According to r2SCAN, ZrMoO5 in C2/c has an electron mass (at 4° from the normal to the bc plane) of 0.69 m_e, an electron mass (along b) of 1.7 m_e and an electron mass (at 4° from c) of 2.7 m_e.